DFT results

Formula & Case & Functional & Remark & Length of the shortest nitrogen–tantalum bond [Å] & Longest N–Ta bond length [Å] & Length of the N-Si bond to the adsorbed species [Å] \\
\hline
clean, distorted cubic TaN(100) surface & surface N atom (bonded to 5 Ta, and to Si of the adsorbate; 0.5 Å below the adsorbate-free surface's top heavy atom) beside intact adsorbed trisilylamine, surface concentration Γ = 0.65 nm⁻² & r2SCAN+rVV10 & the thin slab distorts; the surface is metastable, as it has a lower form; at best metastable, as a reacted form is lower; a bond of the surface opens & 2.28 & 2.40 & 1.76 \\